Computed values

gaseous GaMe(OEt), name: ethoxo(methyl)gallium
functional: PBE0-D3(BJ)//ωB97X-D3(BJ)
remark: not checked against measurements
ionization energy without geometry relaxation: 7.52 eV
adiabatic ionization energy: 6.42 eV
vertical first electron affinity: 0.94 eV
adiabatic electron affinity Eea: 1.38 eV
vertical detachment energy of the anion: 1.65 eV

gaseous InH(OH), name: hydrido(hydroxo)indium
functional: r²SCAN-D4//ωB97X-D3(BJ)
remark: not checked against measurements
ionization energy without geometry relaxation: 8.15 eV
adiabatic ionization energy: 7.22 eV
vertical first electron affinity: 1.19 eV
adiabatic electron affinity Eea: 1.62 eV
vertical detachment energy of the anion: 1.98 eV

gaseous CBr2I, name: dibromoiodomethyl radical
functional: ωB97M-V//ωB97X-D3(BJ)
remark: not checked against measurements
ionization energy without geometry relaxation: 7.87 eV
vertical first electron affinity: 1.17 eV
adiabatic electron affinity Eea: 2.32 eV
vertical detachment energy of the anion: 3.22 eV

gaseous Ga(OEt)3, name: triethoxogallium
functional: ωB97M-V//ωB97X-D3(BJ)
remark: not checked against measurements
ionization energy without geometry relaxation: 9.97 eV
adiabatic ionization energy: 9.10 eV
adiabatic electron affinity Eea: 0.75 eV
vertical detachment energy of the anion: 2.06 eV